Substitutional zirconium on the strontium site (Zr_Sr) in Al2CuSr in R-3m (1 out of 8) was studied in DFT (PBEsol), where its lattice constant a equals 4.190 Å, its lattice constant c equals 16.86 Å, its mean distance from the doped site to its 20 nearest neighbours equals 3.610 Å and its change in volume per atom equals -4.459 %.

Within r2SCAN meta-GGA, Bi substituting for Te in MgCd3Te4 in P-43m (1 in 16) is found to have a lattice constant a of 6.544 Å, a mean distance from the doped site to its 4 nearest neighbours of 2.849 Å and a change in volume per atom of 0.455 %.

Within r2SCAN meta-GGA, substitutional zirconium on the tantalum site (Zr_Ta) in Al6VTa in P4/mmm (1 out of 4) is found to have a lattice constant a of 3.805 Å, a lattice constant c of 8.425 Å, a mean distance from the doped site to its 12 nearest neighbours of 2.839 Å and a change in volume per atom of 1.347 %.

Within r2SCAN meta-GGA, Al2AuZr2 in P4/mbm is found to have a lattice constant a of 6.592 Å, a lattice constant c of 4.324 Å, a density of 7.660 g/cm³, a mean distance to the nearest neighbour of 2.672 Å and a shortest distance between two atoms of 2.555 Å.

Within r2SCAN meta-GGA, AuMoTi2 in Fm-3m is found to have a lattice constant a of 6.349 Å.

NiSe5SF2 in P1 was studied in rev-vdW-DF2 (remark: doubtful), where its lattice constant a equals 4.095 Å.

Within r2SCAN meta-GGA, substitutional germanium on the silicon site (Ge_Si) (9-fold site) in Ni4ZrSc2Si4 in Immm (doped with 12.5% germanium) is found to have a lattice constant a of 3.823 Å, a lattice constant b of 6.426 Å, a lattice constant c of 12.65 Å, a mean distance from the doped site to its 9 nearest neighbours of 2.671 Å and a change in volume per atom of 0.638 %.

S substituting for F (6-fold site) in Cs2NaAuF6 in I4/mmm (1 in 18) was studied in r2SCAN meta-GGA, where its lattice constant a equals 6.134 Å, its lattice constant c equals 10.05 Å, its mean distance from the doped site to its nearest neighbour equals 2.195 Å and its change in volume per atom equals 4.106 %.

Substitutional lead on the tin site (Pb_Sn) (next to 4 S and 2 Se) in SnZrS3Se in C2/m (1 out of 4) was studied in r2SCAN meta-GGA, where its lattice constant a equals 12.84 Å, its lattice constant b equals 7.520 Å, its lattice constant c equals 7.508 Å, its mean distance from the doped site to its 6 nearest neighbours equals 2.762 Å and its change in volume per atom equals 1.874 %.

Within r2SCAN meta-GGA, W3Nb2Si3C8 in P3m1 is found to have a lattice constant a of 3.177 Å and a lattice constant c of 22.41 Å.

Substitutional cesium on the rubidium site (Cs_Rb) (next to 3 Bi and 6 K) in Rb2K4SbBi in P-6m2 (1 out of 6) was studied in r2SCAN meta-GGA, where its lattice constant a equals 6.363 Å, its lattice constant c equals 10.78 Å, its mean distance from the doped site to its 9 nearest neighbours equals 4.016 Å and its change in volume per atom equals 1.166 %.

Within r2SCAN meta-GGA, substitutional palladium on the rhodium site (Pd_Rh) in RhIr5 in Amm2 (1 out of 6) is found to have a lattice constant a of 4.415 Å, a lattice constant b of 2.728 Å, a lattice constant c of 14.15 Å, a mean distance from the doped site to its 12 nearest neighbours of 2.735 Å and a change in volume per atom of 0.200 %.

Within r2SCAN meta-GGA, substitutional gold on the zinc site (Au_Zn) (site 3 of 6) in Zn6SeTe5 in Cm (1 out of 18) is found to have a lattice constant a of 15.89 Å, a lattice constant b of 4.243 Å, a lattice constant c of 10.22 Å, a mean distance from the doped site to its 4 nearest neighbours of 2.679 Å and a change in volume per atom of 0.231 %.

Within r2SCAN meta-GGA, Al6CoGe2 in P-62m is found to have a lattice constant a of 6.612 Å, a lattice constant c of 3.744 Å, a density of 4.288 g/cm³, a mean distance to the nearest neighbour of 2.465 Å and a shortest distance between two atoms of 2.422 Å.

Substitutional silicon on the carbon site (Si_C) (site 2 of 4) in Mo5W2C7 in P-6m2 (doped with 14.3% silicon) was studied in r2SCAN meta-GGA, where its lattice constant a equals 2.925 Å, its lattice constant c equals 20.71 Å, its mean distance from the doped site to its 6 nearest neighbours equals 2.542 Å and its change in volume per atom equals 5.797 %.

AlGa5N6 in Pm was studied in r2SCAN meta-GGA, where its lattice constant a equals 5.482 Å, its lattice constant b equals 3.165 Å and its lattice constant c equals 7.755 Å.